Simulation summary

hybrid DFT (HSE06) predicts that a neutral Ca antisite on the Pd site (site 3 of 4) in GaPd7Ca2P3 (I-4m2, #119) (relative to the pure elements, supercell of 26 atoms) (remark: doubtful: it includes the strain energy of another functional's geometry) has a formation energy of 0.81 eV.
SOGGA gives a neutral Au antisite on the La site (site 1 of 3) in AuRh2La5 (Fmmm, #69) (relative to the pure elements, supercell of 32 atoms) (remark: doubtful: it includes the strain energy of another functional's geometry) a formation energy of -1.14 eV.